DFT results

formula	symmetry	method	mean electron mass [electron masses]
Al$_2$Ca$_3$O$_6$	I4/mmm	HSE	0.56
CdK$_2$SiSe$_4$	I-4	r²SCAN	0.30